Calculated properties

- CsGa4As3Se2 in P-4m2, no. 115: HSE06 computed bandgap 1.53 eV
- rhombohedral alite (C3S): r2SCAN computed bandgap 3.82 eV
- BaHgInF7 in P1, no. 1: HSE06 computed bandgap 4.24 eV
- Cs2AgPtCl5 in P4/mmm, no. 123: LDA computed bandgap 0.70 eV
- hafnium(IV) oxide in Pmn21, no. 31: r2SCAN computed bandgap 4.26 eV [experiment: HfO2 (amorphous): band gap = 5.7 eV (electron energy loss spectroscopy)]
- MgV4O5 in R3m, no. 160: r2SCAN+U computed bandgap 1.84 eV
- CaBiBrCl in R-3m, no. 166: HSE06 computed bandgap 1.08 eV
- LiVTe2 in C2/m, no. 12: HSE06 computed bandgap 0.00 eV
- GdNiSi3 in Cmmm, no. 65: PBE computed bandgap 0.00 eV
- LiAuO2 in C2/m, no. 12: HSE06 computed bandgap 2.97 eV
- sodium yttrium tetrafluoride in P3, no. 143: HSE06 computed bandgap 9.90 eV
- RhOCl2 in P42/mcm: r2SCAN+rVV10 computed bandgap 0.00 eV